Formula & Space group & Case & Functional & Remark & Result \\
\hline
reaction MoCp(CO)2(NO)* → Mo(CO)2(NO)* + (Cp)* on Mo(110) precovered with 9.1 NH per nm² & - & slab area 1.75 × 10⁻¹⁴ cm² per cell & harmonic transition-state theory on RPBE//rev-vdW-DF2 & the layer has a lower arrangement that the search missed; the layer rearranges into a higher form than its reference, and a lower one may exist; a lower path may have been missed; DFT didn't follow the whole path; may be too fast, as any rise to the separated fragments isn't counted & log10 of the rate constant of the forward reaction in s⁻¹ at 200 °C -28.5; log10 of the rate constant of the forward reaction in s⁻¹ at 300 °C -20.8; log10 of the rate constant of the forward reaction in s⁻¹ at 400 °C -15.4; log10 of the unblocked reaction probability per gas-surface encounter at 300 °C (no blocking by the layer) -23.0 \\
zirconium solute at the Σ11[1$\bar{1}$0](332) symmetrical tilt grain boundary in face-centered cubic copper & - & solute concentration at the boundary of 1 atom/1.20 nm² & r2SCAN & not checked against measurements & free-surface segregation energy, ΔE$_{seg}$^FS, relative to substitutional solute in bulk Cu, for the lowest-energy site on either fracture surface (negative = segregation favored) -0.52 eV \\
Nb_Zn-doped MgZnO$_2$ (Pmc2_1, 3.12% of Zn sites, 6.6×10^20 cm^-3) & - & ordered alloy phase, periodic dopants in the neutral charge state, undoped r2SCAN lattice vectors, spin-orbit effects omitted & r2SCAN & not checked against measurements & Nb character at the bottom of the conduction band 1.0 %; conduction-band-edge spin splitting ΔE$_c$ (minority − majority) 0.024 eV \\
amorphous indium gallium zinc oxide with an atomic ratio of In:Ga:Zn = 2:3:1 & - & O atom (bonded to 2 In and 2 Zn; 3.52 Å from the defect) at interstitial H (charge +1; as a hydroxyl; nearest metals Ga at 2.6 Å, Ga at 2.6 Å, In at 2.7 Å, Zn at 2.8 Å and Ga at 2.8 Å) & HSE06 on r2SCAN geometries & such values missed their lab check; a learned potential made the glass; includes a lasting rearrangement of the glass & ¹⁷O quadrupolar coupling constant C_Q -1.96 MHz \\
the gas-phase reaction Hf(CH3O)3Cp + SiH3OH → Hf(OSiH3)(CH3O)2Cp + CH3OH & - & second reactant: a molecular model of a lone silanol, in its smallest model; surface modeled: silica & transition-state theory with Eckart tunneling on ωB97M-V//ωB97X-D3(BJ) & not checked against measurements; overstated, as the saddle lies below the reactants & log10 per-collision reaction probability (HPL, 100 °C) -2.8 \\
hydroxylated monoclinic HfO2(001), with 7.6 bridging OH per nm² & - & surface O atom (bonded to 2 Hf, and to Ta of the adsorbate; 0.1 Å below the adsorbate-free surface's top heavy atom) beside the adsorbed product of the step O-H* + Ta(NMe2)5 → O-Ta(NMe2)4* + HNMe2, coverage 0.95 per nm² & r2SCAN on r2SCAN+rVV10 geometries & the product may have lower forms & ground-state q$_{Bader}$(O) -1.24 e; final-state Bader charge of O, including the core-hole charge -0.77 e \\
amorphous In-Ga-Zn oxide (In:Ga:Zn = 5:1:3) & - & O atom (bonded to 3 In; 3.78 Å from the defect) at interstitial H (charge +1; as a hydroxyl; nearest metals Zn at 2.4 Å, Ga at 2.4 Å, In at 2.4 Å, In at 2.5 Å and Zn at 2.6 Å) & r2SCAN & not checked against measurements; a learned potential made the glass; without the cell's charged background, about 0.2 eV higher per unit of positive charge; with the core hole its sign may differ & initial-state contribution to the O 1s binding energy shift from the average over O atoms in the defect-free film -0.08 eV; defect-induced initial-state shift in the O 1s binding energy of the same atom 0.08 eV \\
(0001) surface of β-Si$_3$N$_4$ terminated by Cl (6.0 nm⁻²) and NH (6.0 nm⁻²) & - & etch step (*N)2(*NH)SiCl + HF(g) → (*N)2SiClF + *NH2 (HF breaking the Si-N back bond (to *NH)), simulation box with 1.50 nm² in-plane area & RPBE//r2SCAN+rVV10 & not checked against measurements; other bonds change too & product energy relative to the separated reactants at the best site found 1.77 eV \\
the aqueous cleavage of the B-O bond of B(OH)2-OSi(OH)3 (a cluster model of borosilicate glass) by HF & - & 4 further explicit waters, etchant at 1 mol/L, an alternative to the lowest path found, associative path & r2SCAN-D4/SMD//B3LYP-D4 & this method missed its lab check & Gibbs free energy of activation ΔG‡ at 25 °C for the greatest climb from the reactants or any previously reached minimum 38.7 kJ mol⁻¹ \\
RuO(EtCp) adsorbed on Ru(10-15) precovered with 11.8 O per nm² & - & slab area 1.35 × 10⁻¹⁴ cm² per cell & rev-vdW-DF2 & this method missed its lab check on clean surfaces; the layer rearranges into a higher form than its reference, and a lower one may exist; the search may have missed a lower arrangement of the layer & E$_{form}$ using solid Ru and CH$_4$, H$_2$O and H$_2$ gases as references 7.21 eV \\
Rh(C2H4)2(acac) adsorbed on Rh(111) precovered with 1.3 acac per nm² & - & 1.57 nm² cell, acac: acetylacetonate & optB88-vdW//rev-vdW-DF2 & the same calculation in rev-vdW-DF2 missed its lab check on clean surfaces & energy of adsorption (negative = exothermic) -2.42 eV \\
Ni2 cluster adsorbed on Si(111) with 1 ML H (H to top Si atom ratio of 1:1) & - & most stable isomer identified, with any surface reaction & r2SCAN+rVV10 & this method missed its lab check; an atom lies within the surface; the lowest form lies wholly beneath the top layer; includes the cost of raising sunken adatoms to the surface; it reacts with the surface, and a lower structure may well be missing & binding energy per atom relative to isolated adatoms (positive = bound) 0.02 eV \\
hydroxylated α-cristobalite SiO$_2$(101) (single silanols, 4.9 OH/nm²) & - & band of the symmetric C-H stretch of CH3 bonded to Si (3 modes per cell) at the reacting site before the step O-SiMe3* + SiH2Cl2 → O-SiH2Cl* + SiMe3Cl (earlier: SiMe3(NMe2) binds at O-H and loses NMe2 as HNMe2), computational cell 1.6 nm² in area & r2SCAN+rVV10 & not checked against measurements & per-cell infrared absorption intensity for light polarized normal to the surface 2.2 km/mol \\
tungsten (W) & Im$\bar{3}$m & indium impurity atom on the (110) facet, stepped (5 4 $\bar{1}$) surface without reconstruction, 11.6 Å terraces, steps parallel to [1$\bar{1}$1], one first-layer W at the terrace center replaced by In for every 8.2 Å of step & PBEsol & - & vertical distance above the unrelaxed terrace plane 0.65 angstrom; shortest In-W interatomic distance 2.87 angstrom \\
aqueous cleavage of the Si-O bond of Si-OH at a corner of the cage Si4O6, whose other corners bear H (a cluster model of SiO2) by HF & - & 3 additional explicit water molecules, 1 M etchant, associative mechanism & ωB97M-V/C-PCM//B3LYP-D4 & this method missed its lab check & Gibbs free energy of activation ΔG‡ at 25 °C for the greatest climb from the reactants or any previously reached minimum 50.8 kJ mol⁻¹; base-10 logarithm of the per-bond Eyring rate in s⁻¹ at 25 °C and an etchant concentration of 1 mol L⁻¹ 3.9 \\
diamond-cubic Ge & Fd-3m & Re on Ge's site, in its lowest form at each charge & HSE06 & - & algebraically smallest eigenvalue of P$_{ij}$, the elastic dipole tensor, in the 0 charge state (positive if the crystal expands) -0.3 eV; intermediate eigenvalue of the elastic dipole tensor in charge state 0 (positive for lattice expansion) -0.3 eV; P$_1$ in the 0 charge state (elastic dipole principal values ordered P$_1$ ≥ P$_2$ ≥ P$_3$, positive for dilatation of the crystal) 0.7 eV \\
one Re atom on free-standing monolayer 1H-WSe2 with a vacancy of one W and three of its Se neighbours (cut from the upper face) & - & - & HSE06+rVV10 on r2SCAN+rVV10 geometries & the same calculation in r2SCAN+rVV10 missed its lab check & binding energy at the most stable site, relative to the free atom (positive = bound) 7.71 eV; lowest-energy-site energy with respect to an adatom on the pristine monolayer -7.15 eV \\
aqueous Si–H hydrolysis on silicon with NH$_3$ as promoter (cluster model: Si(SiH$_3$)F$_2$-H) & - & 3 additional explicit water molecules, 1 M etchant, associative mechanism & r2SCAN-D4/SMD//B3LYP-D4 & this method missed its lab check & ΔG of the reactant complex vs. separated reactants (25 °C) 23.2 kJ mol⁻¹; free energy of TS1 with respect to the isolated reactants at 25 °C (Si–O formation with 2 H transfers) 15.0 kJ mol⁻¹; free energy of the adduct intermediate relative to the isolated reactants at 25 °C -25.5 kJ mol⁻¹; Gibbs energy change from the separated reactants to transition state 2 (Si–H bond scission accompanied by hydrogen transfer) at 25 °C 14.4 kJ mol⁻¹; ΔG$_{PC}$ relative to isolated reactants (T = 25 °C) -107.6 kJ mol⁻¹ \\
amorphous InGaZnO$_4$ with a surface OH density of 6.9 nm⁻² & - & band of the O-H stretch of OH bonded to Ga and Hf (one mode per cell) at the reacting site after the step O-H* + HfCl4 → O-HfCl3* + HCl, computational cell 1.2 nm² in area & r2SCAN+rVV10 & one small patch, and a learned potential made the glass; the product may have lower forms & average interatomic distance in the bonds that stretch 0.965 angstrom; axial component of the bond's Cartesian interatomic force constant 48.1 eV/Å² \\
polar orthorhombic (Pca21) HfO2 with Mg on 6.25% of the cation sites and Nb on 12.5% of the cation sites & - & stress-free, one quasi-random Hf26Nb4Mg2O64 cell, uniform polarization reversal with the polar and spacer layers swapping roles & PBEsol & not checked against measurements & switching barrier E$_b$ 64.1 meV per formula unit; energy of the switched state referenced to the as-built state, dopants staying on the same sites 2.4 meV per formula unit; P$_s$ = ΔP/2 along the c axis 54.0 μC/cm² \\
zinc-blende SiGe & F-43m & Sn on Ge's site next to a vacancy of Si, an ordered alloy, charge -1, spin 1/2, about Cs symmetry & r2SCAN on HSE06 geometries & sensitive to the k-mesh & total spin-up minus spin-down population of the Ge atoms 0.57 electrons; total spin-up minus spin-down population of the Si atoms 0.44 electrons; total spin-up minus spin-down population of the Sn atoms -0.01 electrons \\
β-gallium oxide & - & carbon–zinc complex (C$_\text{O}$–Zn$_\text{Ga}$), charge 0, spin 1/2, on the Ga site with 4 O at a mean 1.84 Å and the O site with 3 Ga at a mean 1.87 Å, about C1 symmetry, nucleus: Ga with 4 O at 1.81 to 2.00 Å, 2.85 Å from the atom with the most spin & HSE06 & the isotropic part lacks core polarization & Fermi contact term for ⁶⁹Ga 20.8 MHz; b(⁶⁹Ga) (axial hf term, A∥ = a + 2b) 1.51 MHz \\
monoclinic zirconia & - & magnesium–tantalum complex (Mg$_\text{Zr}$–Ta$_\text{Zr}$), charge -2, spin 1/2, about C1 symmetry, nucleus: Zr with 7 O at 1.98 to 2.37 Å, 3.87 Å from the atom with the most spin & PBEsol on HSE06 geometries & hardly checked against measurements for such a metal; the isotropic part is numerically unsure by about 3 MHz; the isotropic part lacks core polarization & a$_{iso}$(⁹¹Zr) 7.90 MHz \\
MgZnO2 & Pmc21 & Cd on Zn's site, an ordered alloy & DD-RSH-CAM & - & nearest-neighbour distance d$_{NN}$ of Cd (neighbour: O), charge +1 2.09 angstrom; Δr(Cd) from the lattice site, q = +1 0.27 angstrom; nearest-neighbour distance d$_{NN}$ of Cd (neighbour: O), charge 0 2.14 angstrom; Δr(Cd) from the lattice site, q = 0 0.02 angstrom \\
SiH$_2$I on Co/Si-terminated CoSi(100) with 13.7 preadsorbed Si atoms per nm² & - & slab area 1.17 × 10⁻¹⁴ cm² per cell & rev-vdW-DF2 & - & net adsorbate charge (Bader partitioning of the electron density) -0.07 e; work function change upon adsorption, ΔΦ 0.11 eV; highest unscaled harmonic adsorbate frequency ω$_{max}$ 2157 cm^-1 \\
the intermediate in the aqueous cleavage of the Si-N bond of Si(OH)3-NHSi(NH2)3 (a cluster model of silicon nitride) by HF2⁻ & - & 3 further explicit waters, etchant at 1 mol/L, associative path; at this point: adduct & ωB97M-V/SMD//B3LYP-D4 & - & Si-N Wiberg bond order (bond to the leaving group) 0.41; intrinsic atomic orbital (IAO) charge on the Si center 1.89 e; leaving N atom charge (IAO) -0.95 e; Si-F WBO (newly formed bond) 0.50 \\
bare anatase TiO2(101) & - & reaction Ti(tfac)4* + 4 H* (on O) → Ti vacancy holding 4 H + Ti(tfac)4(g) (tfac = trifluoroacetylacetonate) at a top Ti atom (originally bonded to 5 O), 1.55 nm² cell & rev-vdW-DF2//r2SCAN+rVV10 & not checked against measurements; a state may be metastable; crowded by its periodic images & etch product desorption energy 2.60 eV \\
cubic BN (F-43m) with C at 6.25% of the N positions and a dopant density of 5.3 × 10²¹ /cm³ & - & neutral dopants arranged periodically, fixed undoped r2SCAN cell, without spin-orbit interaction & LAK on r2SCAN geometries & the same calculation in HSE06 missed its lab check & theoretical host band gap change from the same number of free holes alone (jellium countercharge, no dopant atoms) 0.107 eV; Drude effective mass of the pure host with as many valence-band holes on a homogeneous negative background 0.758 m₀; unscreened plasma energy of the undoped host at the same hole concentration with a jellium background 3.11 eV \\
MoC & P-6m2 & W migration by the vacancy mechanism, on Mo's site, paired with a vacancy of Mo & RPBE on r2SCAN geometries & not checked against measurements & solute–vacancy binding energy (positive = attractive) 0.00 eV \\
O interstitial near the amorphous Al$_2$O$_3$/amorphous InGaZnO$_4$ interface & - & site in a-Al$_2$O$_3$ at 5.0 Å from interface no. 2, bound to 1 O in the +2 state and to 3 Al in the -2 state & HSE06 & one site in one model; a metastable level; not converged with the cell's size; its depth differs with its charge; this method missed its lab check & (0/-1) charge transition level above the a-InGaZnO$_4$ VBM 2.41 eV; conduction band minimum of amorphous InGaZnO$_4$ minus the (0/-1) charge transition level 0.21 eV; (0/-1) charge transition level above the a-Al$_2$O$_3$ VBM 2.11 eV; conduction band minimum of amorphous Al$_2$O$_3$ minus the (0/-1) charge transition level 3.33 eV; (-1/-2) charge transition level above the a-InGaZnO$_4$ VBM 1.86 eV; conduction band minimum of amorphous InGaZnO$_4$ minus the (-1/-2) charge transition level 0.77 eV \\
alpha-alumina & - & molybdenum incorporated on the aluminum sublattice, total magnetic moment 0 μB for q = +3 and 1 μB for q = +2 & HSE06 & the carrier changes its orbital on the way; such barriers missed their lab check, and real ones can be far lower & classical h⁺ capture barrier (CCD curve crossing, q$_{initial}$ = +2) 0.02 eV; Marcus barrier height for hole trapping at the defect with charge +2 0.01 eV \\
cubic diamond (carbon) & - & silicon–vacancy complex (Si$_\text{C}$–V$_\text{C}$), total magnetic moment 2 μB for q = 0 and 1 μB for q = -1 & HISS & such values missed their lab check & lattice relaxation energy in charge state 0, starting from the relaxed structure of charge state -1 0.20 eV; electron–phonon coupling strength (Huang–Rhys factor) in charge state 0, from the geometry of charge state -1 3.8; effective phonon energy ħΩ in charge state 0, along the 0/-1 configuration coordinate 53 meV; lattice relaxation energy in charge state -1, starting from the relaxed structure of charge state 0 0.39 eV; electron–phonon coupling strength (Huang–Rhys factor) in charge state -1, from the geometry of charge state 0 5.2; effective phonon energy ħΩ in charge state -1, along the 0/-1 configuration coordinate 75 meV \\